DFT results

| Compound | Space group | System | Theory | Remark | Result |
|---|---|---|---|---|---|
| Tl2NaKI4 | P2/m, no. 10 | - | mBEEF | doubtful | electron effective mass 0.70 m₀ |
| VTaZnO6 | P1, no. 1 | (001)-plane biaxial strain: +1% | DFT (PBEsol) | - | strain energy 0.721 meV atom⁻¹; average in-plane normal stress (+ tensile, − compressive) 0.808 GPa |